DFT results

Ba2HfZrP4 in P4mm (+1% biaxial strain in the (001) plane) was studied in PBEsol, where its energy relative to the unstrained cell equals 2.501 meV/atom and its mean in-plane stress, positive in tension equals 1.477 GPa.
MoFeGa2Ge2 in P-4m2 (+1.6% uniaxial strain along [100]) was studied in PET-OMat-S (machine-learned potential), where its energy relative to the unstrained cell equals 0.732 meV/atom and its uniaxial stress, positive in tension equals 0.894 GPa.
MgCd2SnO4 in Amm2 (-1% uniaxial strain along [010]) was studied in MACE-MPA-0+D3(BJ) (machine-learned potential) (remark: doubtful: it relaxed to a cell whose proportions differ from the given one's by over 8%), where its energy relative to the unstrained cell equals 0.254 meV/atom and its uniaxial stress, positive in tension equals -0.564 GPa.
Co3Pd in C2/m (-0.75% biaxial strain in the (001) plane) was studied in MEAM (force field), where its energy relative to the unstrained cell equals 2.318 meV/atom and its mean in-plane stress, positive in tension equals -4.209 GPa.
Within SevenNet-l3i5 (machine-learned potential), ZnGePAs in I212121 (+1% uniaxial strain along [010]) is found to have an energy relative to the unstrained cell of 0.354 meV/atom and a uniaxial stress, positive in tension of 0.518 GPa.
InGaPSb in Pm (-2.25% uniaxial strain along [100], other dimensions held) was studied in PET-OMAD-S (machine-learned potential), where its energy relative to the unstrained cell equals 3.368 meV/atom and its uniaxial stress, positive in tension equals -1.812 GPa.
Within MACE-MPA-0+D3(BJ) (machine-learned potential), ordered Ga0.25Al0.75N in Pm (-1% biaxial strain in the (010) plane) is found to have an energy relative to the unstrained cell of 2.305 meV/atom and a mean in-plane stress, positive in tension of -3.430 GPa.
Ag2CuSn in Pmn21 (-1.6% biaxial strain in the (100) plane) was studied in MACE-MPA-0 (machine-learned potential), where its energy relative to the unstrained cell equals 2.224 meV/atom and its mean in-plane stress, positive in tension equals -1.282 GPa.